Computed values

Task: estimate the r2SCAN molecular dynamics result for the recoil ejection of S from the surface of initially bare monoclinic HfO2(-111), then modified (O replaced by S: 0.8 per nm²) (kick along the outward normal to the S atom, which has 3 S-Hf bonds to the surface and is outermost, 1.31 nm² cell at 0 K, one trajectory after a recoil of 8.819 eV).
Answer: normal kinetic energy of the S atom at 91.91 fs 0.86 eV